Calculations on RbSbP2 (Fd-3m) (on the lattice of CsSbP2) with DFT-r2SCAN yield a calculated energy gap of 0.0 eV.

With HSE06@PBE, we obtain for CdZnF4 (Cmmm) (uniaxial [100] strain of -2%) a calculated energy gap of 5.3 eV.

Calculations on β-WB (Cmcm) (P = 5 GPa) with DFT-r2SCAN yield a calculated energy gap of 0.0 eV. As measured, WB (β, orthorhombic Bf CrB-type, Cmcm) at ambient pressure has a band gap of 0 eV (metallic, no gap).

With PBE+D3(BJ), we obtain for CuAlOSe (R3m) a calculated energy gap of 0.0 eV.

With DFT-r2SCAN, we obtain for AlBN2 (P-4m2) (-3.6% biaxial strain parallel to (001)) a calculated energy gap of 3.7 eV.

With MS2, we obtain for NiCuAl3 (P3m1) a calculated energy gap of 0.0 eV.

With PBE0@PBE, we obtain for InGaO3 (P6_3/mmc) (ε_biax = +1.6% in the (0001) plane, all other strains zero) a calculated energy gap of 3.3 eV. In experiments on unstrained InGaO3 (β-Ga2O3 type, C2/m), the band gap is 3.3 eV (approximate).

Calculations on InAlSb2 (P3m1) (uniaxial [11-20] strain of +1%) with GW (G0W0@PBE) yield a calculated energy gap of 0.9 eV.

With DFT (LDA), we obtain for Cs2BrI (P4/mmm) (-1.5% biaxial strain parallel to (001)) a calculated energy gap of 3.3 eV.

With rSCAN, we obtain for In6AlGaP8 (Amm2) a calculated energy gap of 0.0 eV.

Calculations on Cd2Sn2S3Te (P3m1) with DFT-HSE06 yield a calculated energy gap of 0.0 eV.

With DFT-PBE, we obtain for Ge2SeTe (R-3m) a calculated energy gap of 0.2 eV.